Computed values

## zirconium oxysulfide (space group #156)
rev-vdW-DF2 results
Hill shear modulus: 32.72 GPa
VRH Young's modulus: 83.64 GPa
elastic constant C11: 244.8 GPa
elastic constant C12: 76.15 GPa
elastic constant C13: 34.53 GPa

## silicon-I
GFN1-xTB (tight binding) results
Hill shear modulus: 46.98 GPa
VRH Young's modulus: 118.8 GPa
elastic constant C11: 129.3 GPa
elastic constant C12: 61.36 GPa
elastic constant C44: 58.40 GPa
Poisson's ratio (Voigt–Reuss–Hill average): 0.264
experimental value: shear modulus = 66.6 GPa (isotropic aggregate from single-crystal elastic constants), Young's modulus = 160 GPa (298 K), C11 = 167.4 GPa (diamond structure, elastic wave velocity), C12 = 64 GPa (single crystal, 300 K), C44 = 79.6 GPa (cubic, single crystal, 298 K), Poisson's ratio = 0.27 (298 K)

## Ge1 Ir1 Ni3 Si3 (space group #6)
PET-OMat-S (machine-learned potential) results
Hill shear modulus: 69.13 GPa
VRH Young's modulus: 182.3 GPa
Poisson's ratio (Voigt–Reuss–Hill average): 0.318
longitudinal acoustic velocity (polycrystalline average): 5.604 km s⁻¹
isotropic aggregate VS: 2.892 km s⁻¹
Debye temperature from elastic constants: 408.0 K

## Al1 Co1 Ti2 (space group #123)
EAM (force field) results
remark: doubtful: it relaxed to a cell whose proportions differ from the given one's by over 8%
Hill shear modulus: 41.89 GPa
VRH Young's modulus: 112.7 GPa
elastic constant C11: 158.5 GPa
elastic constant C12: 104.5 GPa
elastic constant C13: 108.0 GPa
elastic constant C33: 138.5 GPa

## Al4 S1 Se1 Te2 (space group #156), in the unit cell of Ga4Te2SeS
PBE+D3(BJ) results
Hill shear modulus: 19.61 GPa
VRH Young's modulus: 49.24 GPa
elastic constant C11: 80.73 GPa
elastic constant C12: 23.22 GPa
elastic constant C13: 17.04 GPa

## Mg3 O4 Zn1 (space group #65)
DFT-LDA results
Hill shear modulus: 120.7 GPa
VRH Young's modulus: 293.5 GPa
total-energy difference E − E_P4/mmm: -0.08 meV per atom
Poisson's ratio (Voigt–Reuss–Hill average): 0.216
longitudinal acoustic velocity (polycrystalline average): 8.541 km s⁻¹

## TiTa2NbO8 (space group Imm2)
PET-OMat-S (machine-learned potential) results
Hill shear modulus: 92.45 GPa
VRH Young's modulus: 243.3 GPa

## SiGe9 (space group Imm2)
GFN1-xTB (tight binding) results
Hill shear modulus: 34.75 GPa
VRH Young's modulus: 89.25 GPa
Poisson's ratio (Voigt–Reuss–Hill average): 0.284
empirical Vickers hardness estimate: 5.248 GPa
longitudinal acoustic velocity (polycrystalline average): 4.954 km s⁻¹
isotropic aggregate VS: 2.721 km s⁻¹

## LuIn3 (space group Pm-3m), on the lattice of LaIn3
DFT (PBEsol) results
Hill shear modulus: 15.74 GPa
VRH Young's modulus: 40.98 GPa
elastic constant C11: 55.37 GPa
elastic constant C12: 23.99 GPa
elastic constant C44: 15.78 GPa
Poisson's ratio (Voigt–Reuss–Hill average): 0.302

## Cd3 S1 Te2 (space group #119)
DFT (PBE) results
Hill shear modulus: 14.04 GPa
VRH Young's modulus: 37.74 GPa
elastic constant C11: 64.75 GPa
elastic constant C12: 23.11 GPa
elastic constant C13: 34.35 GPa

## Ca1 Cd1 Mg2 O4 (space group #8)
SevenNet-0 (machine-learned potential) results
Hill shear modulus: 26.48 GPa
VRH Young's modulus: 72.08 GPa
Poisson's ratio (Voigt–Reuss–Hill average): 0.361
longitudinal acoustic velocity (polycrystalline average): 5.741 km s⁻¹
isotropic aggregate VS: 2.677 km s⁻¹
Debye temperature from elastic constants: 364.8 K

## Al2 O8 P1 Ta1 (space group #3)
PET-OMAD-S (machine-learned potential) results
Hill shear modulus: 112.3 GPa
VRH Young's modulus: 290.8 GPa
Poisson's ratio (Voigt–Reuss–Hill average): 0.295
longitudinal acoustic velocity (polycrystalline average): 8.005 km s⁻¹
isotropic aggregate VS: 4.318 km s⁻¹
Debye temperature from elastic constants: 688.6 K